Simulation summary

We ran WC on Ba6Se3TeS2 (C2/m) (remark: doubtful: it includes the strain energy of another functional's geometry) and found that its ΔE_mix vs. P4/mmm Ba2SeTe and P4/mmm Ba2SeS is 0.053 meV atom⁻¹.